Calculated properties

PBEsol+D3(BJ) gives Pb2Zn2SeTe3 in P-4m2 a volume per atom of 32.1 A^3/atom.

r²SCAN+D3(BJ) gives S8 W2 Zr1 in P-3m1 a volume per atom of 25.4 A^3/atom.

r2SCAN meta-GGA predicts that Ca1 Cu3 O4 in Cmmm (under uniaxial strain of -1.5% in the [010] direction) has a volume per atom of 11.9 A^3/atom.

PET-OMat-S (machine-learned potential) predicts that Au3 Hf5 in P4/mmm has a volume per atom of 20.3 A^3/atom.

PET-OMat-S (machine-learned potential) predicts that Ga3 Sn1 Sr2 Zn4 in P-4m2 (biaxial ε_∥ = +1.2%, (110) plane) has a volume per atom of 22.3 A^3/atom.

r2SCAN meta-GGA gives S4 Sc2 Sn1 in Cmcm a volume per atom of 21.5 A^3/atom.

HSE06+D3(BJ) gives C4H6Te4 in P21/c a volume per atom of 14.2 A^3/atom.

DFT (PBEsol) gives Al3 Co2 in P-3m1 (biaxial ε_∥ = -1%, (11-20) plane) a volume per atom of 13.1 A^3/atom.